Computed values

Compound	System	Theory	Remark	Ground-state partial charge on N from Bader analysis [e]	Q_Bader of N (final state, incl. core-hole charge) [e]	Bader electrons gained by the adsorbate upon core-hole creation (overestimates the charge transfer)	Spread of initial-state N 1s binding-energy shifts over like sites (maximum minus minimum) [eV]
GaN(10-10), with one F on each top Ga and one H on each top N	N atom (in C8H25HfN4; bonded to 2 C and Hf; one of 3 alike) of reacted Hf(NMe2)4 (turned into C8H25HfN4 (with H from the slab, on F)), coverage 1.01 per nm²	r2SCAN on r2SCAN+rVV10 geometries	other products may be lower	-1.28	-1.20	0.11	0.35